Computed values

## clean (-111) face of HfO2 in the monoclinic phase, Zr atom (bonded to 4 N, and to 2 O of the surface) of intact adsorbed Zr(NMe2)4, coverage 0.76 per nm²
r2SCAN on r2SCAN+rVV10 geometries results
ground-state Bader charge of Zr: 2.48 e
final-state Bader charge of Zr, including the core-hole charge: 2.42 e
Bader electrons gained by the adsorbate upon core-hole creation (overestimates the charge transfer): 0.28

## gaseous MgCp(CF3), name: (cyclopentadienyl)(trifluoromethyl)magnesium
r2SCAN-D4//ωB97X-D3(BJ) results
remark: not checked against measurements
IP_vert: 9.04 eV
adiabatic ionization energy (AIE): 8.78 eV
EA_ad: 0.56 eV
vertical detachment energy (VDE) of the anion: 1.27 eV

## wurtzite AlN (P63mc), O on N's site next to Ti on Al's site, charge +1, spin 1/2, about Cs symmetry, nucleus: Al with 4 N at 1.89 to 1.90 Å, 3.18 Å from the atom with the most spin, mean of 2 alike
HSE06 hybrid DFT results
²⁷Al quadrupolar coupling constant: 1.28 MHz
η_EFG: 0.14
integrated spin magnetization in the atom's Voronoi volume: 0.004 electrons
atomic p spin population ρp (PAW sphere): 0.001 electrons

## bare Ta(110), surface Ta atom (bonded to 10 Ta, and to 2 C and W of the adsorbate; 0.1 Å above the adsorbate-free surface's top heavy atom) beside reacted W(CO)6 (split into C5O5W (on Ta) and CO (on Ta)), coverage 0.81 per nm²
RPBE ΔSCF on r2SCAN+rVV10 geometries results
remark: its lab check passed, but had no case like this; other products may be lower
Ta 4f7/2 binding energy (referenced to the Fermi level, calibrated to one measured line): 22.26 eV
ΔEB(Ta 4f7/2) relative to the substrate line: 0.70 eV

## oxidative attack of Br2 on the Al–P bond of the AlCl2(H2O)–PH2 cluster model of AlP in water, 3 further explicit waters, etchant at 1 mol/L, multistep oxidation
r2SCAN-D4/SMD//B3LYP-D4 results
remark: this method missed its lab check; includes the metal's uptake of water; the metal may hold too few waters
G_rel of the reactant complex (RC) at 25 °C, with the infinitely separated reactants set to zero: -12.2 kJ mol⁻¹
Gibbs energy of the intermediate relative to the separated reactants (with the bond whole and no new group other than water on the metal after the oxidant has split, 25 °C): -250.9 kJ/mol
Gibbs free energy of TS2 (Al–P bond cleavage) relative to the separated reactants at 25 °C: -245.3 kJ mol⁻¹
ΔG of the product complex vs. separated reactants (25 °C): -273.9 kJ mol⁻¹

## near-interface oxygen vacancy in a-Y2O3/a-SiO2, 5.6 Å into the amorphous SiO2 from interface 1, at a site bonded to 2 Si, Fermi level at the VBM of amorphous Y2O3, against O2 molecules
r2SCAN meta-GGA results
remark: one site in one model; includes a wider rearrangement of the stack; an unsure charge correction; not checked against measurements
formation energy of the +2 charge state: 3.36 eV

## cubic elemental rhodium (Fm-3m), freestanding 1.21 nm thick membrane with (110) surface orientation, made, 9 atomic layers, with 9.8 F atoms/nm² adsorbed in an ordered layer on the top face
RPBE on rescaled r2SCAN geometries results
remark: not checked against measurements
fluorine adsorption energy ΔE_ads per adatom (referenced to ½ F2, negative if favorable, without zero-point correction): -2.33 eV

## In-As bond-breaking step in wet etching of InAs (modeled by the In(OH)2(H2O)-AsH2 cluster) by liquid water, 2 further explicit waters, in pure water, hydrolysis
ωB97M-V/SMD//B3LYP-D4 results
remark: this method missed its lab check; includes the metal's uptake of water; the metal may hold too few waters
reactant complex (RC) electronic energy relative to infinitely separated reactants: -63.5 kJ mol⁻¹
electronic energy of the first transition state relative to the separated reactants (3 H transfers): 52.1 kJ/mol
electronic energy of the intermediate relative to the separated reactants (with the bond whole and no new group other than water on the metal): -7.6 kJ/mol
electronic energy of the second transition state (In–As bond breaking) with respect to the isolated reactants: 6.8 kJ mol⁻¹
electronic energy of the exit-channel complex relative to the separated-reactant asymptote: -1.6 kJ mol⁻¹